compound  space group  case  theory  remark  result
bond scission of adsorbed (CH3)2NNH2 that gives CH3N(CH2)NH2* and H* on rhodium (111)  -  -  optB88-vdW//rev-vdW-DF2  the same calculation in rev-vdW-DF2 missed its lab check  activation energy from the adsorbed reactant 0.81 eV; apparent activation barrier, referenced to the gas-phase reactant -0.92 eV
amorphous InGaZnO4 (a-InGaZnO4)  -  O atom (bonded to 3 In and 2 Ga; 3.79 Å from the defect) at an O vacancy (charge 0; the missing O was bonded to 2 In, 1 Ga and 1 Zn; nearest metals In at 2.1 Å, Zn at 2.2 Å, In at 2.3 Å, Ga at 2.4 Å and Zn at 3.3 Å)  DFT (r2SCAN)  such values missed their lab check; a learned potential made the glass  ¹⁷O quadrupolar coupling constant C_Q -3.06 MHz; electric field gradient asymmetry parameter 0.74
one Ca atom on a freestanding ML h-BN membrane with a single B-site vacancy (V_B)  -  where it lands  r²SCAN+rVV10  this method missed its lab check  normal distance to the central plane of the 2D layer 1.77 Å
amorphous phase of In-Ga-Zn-O with 2:2:1 cation stoichiometry  -  Ga atom (bonded to 4 O at 1.84 to 1.90 Å), defect-free, quenched sample 8  LAK on r²SCAN geometries  such values missed their lab check; a learned potential made the glass; the sign means little, as η is near 1  ⁷¹Ga quadrupole coupling constant (C_Q) 10.0 MHz
atomic Cl adsorbed on bare cubic TaN(100), distorted  -  coverage 0.65 per nm²  rev-vdW-DF2  the same calculation in r2SCAN+rVV10 missed its lab check; the thin slab distorts; the surface is metastable, as it has a lower form  energy of adsorption, negative when adsorption is favorable -4.36 eV; adsorption energy relative to ½ Cl2 -2.94 eV
W  Im-3m  Ni on W's site at the 1/2⟨111⟩ edge dislocation, Burgers vector 1/2⟨111⟩, line along ⟨112⟩, glide plane (110), one defect per 7.7 Å of line  DFT (PBEsol)  -  d_NN(Ni) in the bulk 2.72 Å; Löwdin partial charge of Ni in bulk material 0.48 e
5-layer stack of GaSe in AbbA BccB AbbA BccB AbbA stacking  -  sites lettered from the bottom, anions in capitals  DFT (LDA)  not checked against measurements  vertical distance between the adjacent surface atomic planes of layers 1 and 2, counted from the bottom 3.096 Å; vertical distance between the adjacent surface atomic planes of layers 2 and 3, counted from the bottom 3.094 Å; vertical distance between the adjacent surface atomic planes of layers 3 and 4, counted from the bottom 3.094 Å; vertical distance between the adjacent surface atomic planes of layers 4 and 5, counted from the bottom 3.096 Å
gas-phase formation of SiCl(CH3)3 and CH4 from Si(CH3)4 and HCl by protonolysis  -  -  ωB97M-V//ωB97X-D3(BJ)  -  Eckart κ(T) for the highest transition state at T = 100 °C 1.1; Eckart κ(T) for the highest transition state at T = 200 °C 1; Eckart κ(T) for the highest transition state at T = 300 °C 1; Eckart κ(T) for the highest transition state at T = 400 °C 1
surface decomposition of AlI2* to AlI* + I* on the Al termination of Al3Ti(110)  -  -  harmonic transition-state theory on rev-vdW-DF2  this method missed its lab check on barriers  base-10 logarithm of the forward reaction rate constant in s⁻¹ at 200 °C 9.8; base-10 logarithm of the forward reaction rate constant in s⁻¹ at 300 °C 10.2; base-10 logarithm of the forward reaction rate constant in s⁻¹ at 400 °C 10.6; log10(k_rev/s⁻¹) at 300 °C, per site at unit coverages 12.7
(101) surface of α-cristobalite SiO2 with a single-silanol density of 4.9 nm⁻²  -  etch step (*O)3SiF + PF5(g) → (*O)2SiF2 + *OPF4 (PF5 breaking the Si-O back bond), 1.63 nm² cell  r²SCAN+rVV10  -  change in zero-point energy from the adsorbed reactant to the transition state 0.02 eV; zero-point energy correction to the TS energy with respect to the isolated reactants 0.03 eV; ZPE correction to E_ads (before reaction) 0.01 eV; zero-point term in the energy of reaction, referenced to the separated reactants 0.03 eV
tetragonal (P42/nmc) Hf0.5Zr0.5O2 with Y on 12.5% of the cation sites and Nb on 12.5% of the cation sites  -  stress-free, one quasi-random Hf12Zr12Y4Nb4O64 cell  hybrid DFT (HSE06)  not checked against measurements  shortest pseudocubic lattice parameter 5.097 Å; median of the three pseudocubic lattice parameters 5.112 Å; longest pseudocubic lattice parameter 5.194 Å
near-interface oxygen vacancy in a-Al2O3/a-SiO2  -  5.2 Å into the amorphous Al2O3 from interface 1, at a site bonded to 4 Al  hybrid DFT (HSE06)  one site in one model  total spin moment in charge state -2 0.00 Bohr magnetons; minimum aluminum–aluminum separation across the vacancy in the -2 charge state 2.82 Å
gas-phase reaction RuBr3 + H2 → RuHBr2 + HBr  -  -  PBE0-D3(BJ)  not checked against measurements  enthalpy change of the reaction at 298 K 34.2 kJ/mol; entropy change of the reaction at 298 K and 1 bar 26 J/(mol K)
extrinsic stacking fault on (1 1 1) with displacement vector 1/6[1 1 -2] on each of two planes in fcc Ir  -  -  DFT (r2SCAN)  not checked against measurements  stacking fault energy 0.409 J/m²
atomic Cl adsorbed on bare monoclinic HfO2(001)  -  coverage 0.95 per nm²  r²SCAN+rVV10  the surface is metastable, as it has a lower form; a bond of the surface opens  E_def,surf 1.58 eV; adsorbate-slab interaction energy, excluding deformation energies -3.96 eV; nonlocal dispersion component of E_ads -0.20 eV; ΔZPVE upon adsorption 0.03 eV; highest harmonic ν̃ of the adsorbate 269 1/cm
gaseous PbS2⁻  -  doublet, anion of: lead disulfide  ωB97X-D3(BJ)  -  Hirshfeld charge on Pb 0.17 e; q_Hirshfeld per S atom -0.58 e; Hirshfeld spin on Pb 0.30; Hirshfeld spin population on each S atom 0.35
amorphous phase of In-Ga-Zn-O with 1:3:6 cation stoichiometry  -  Zn atom (neighbours O at 1.86, 1.87 and 1.92 Å; nearest metal Zn at 2.96 Å; 2.77 Å from the defect) at interstitial H (charge +1; as a hydroxyl; nearest metals Zn at 2.4 Å, Ga at 2.5 Å, Zn at 2.6 Å, Zn at 2.8 Å and Zn at 2.9 Å)  DFT (r2SCAN)  such values missed their lab check; a learned potential made the glass  ⁶⁷Zn C_Q 53.0 MHz; electric field gradient asymmetry parameter 0.28
gas-phase reaction IrH2⁻ → IrH + H⁻  -  -  ωB97M-V//ωB97X-D3(BJ)  not checked against measurements; a ground state's spin is unsure  energy of dissociation at 0 K 3.00 eV
gaseous [Al(iBu)3]2  -  -  PBE0-D3(BJ)  -  smallest Al-C interatomic distance, central atom to ligand 1.979 Å; d_max(Al-C), center to ligand 2.203 Å; q_IAO of the central Al 0.94 e; QTAIM atomic charge q(Al) at the central atom 2.32 e; M···M distance (M = central atom) 2.577 Å
(Al, F) co-doped rutile TiO2 with 1 Al replacing Ti and 1 F replacing O in 8 formula units  -  lowest arrangement found, (101) film clamped to the lattice of MoO2, space group P1, the ideal rutile cell's axes  DFT (LDA)  not checked against measurements; for one orientation of the dopants  lattice parameter a 4.592 Å; lattice parameter b 4.814 Å; unit-cell edge length c 2.878 Å; V_f.u. 31.76 Å3; maximum deviation of the cell angles from 90° 3.0 degrees
Al(C2H5)3_ad on the mixed Al–Sc termination of Al3Sc(111) already covered by Sc adatoms at an areal density of 10.3 nm⁻²  -  1.16 nm² cell  rev-vdW-DF2  this method missed its lab check on clean surfaces; the surface itself rearranges  E_ad (negative = bound) -2.92 eV; E_ads − E_ads(clean surface), positive if weaker -1.49 eV
bare Si(100), with buckled dimers (p(2×2)) versus amorphous Si3N4 with 4.3 NH2 and 4.3 NH per nm²  -  initial uptake of methylsilane with no inhibitor, precursor at 10 Pa  transition-state theory on r²SCAN+rVV10 (no better than guessing on published processes)  this method missed its lab check on sticking probabilities; first steps on ideal surfaces, not a film's selectivity; one patch of a glass that a learned potential made; the slab has a lower form; this approach missed its lab check on selectivity; uptake on bare Si may be too low  log10[r_uptake(bare Si)/r_uptake(Si3N4)] at 400 °C 11.1; log10[r_uptake(bare Si)/r_uptake(Si3N4)] at 500 °C 9.8
amorphous phase of In-Ga-Zn-O with 3:1:1 cation stoichiometry  -  O atom (bonded to 2 In, 1 Ga and 1 Zn at 1.98 to 2.20 Å), defect-free, quenched sample 1  DFT (r2SCAN)  such values missed their lab check; a learned potential made the glass  ¹⁷O quadrupolar coupling constant C_Q -1.61 MHz; electric field gradient asymmetry parameter 0.88
hawleyite (CdS)  -  B interstitial  r²SCAN with HSE06 band edges  a lower state may be missing  (+/0) CTL above the VBM 2.05 eV; (+/0) CTL below the CBM 0.06 eV